Simulation summary

| Formula | Case | Method | Theoretical band-gap energy [eV] | observed |
|---|---|---|---|---|
| (110) rock-salt PbSe surface | 11.0 Å thick film | DFT-HSE06 | 0.59 | bulk PbSe (cubic, Fm-3m): band gap = 0.27 eV (300 K) |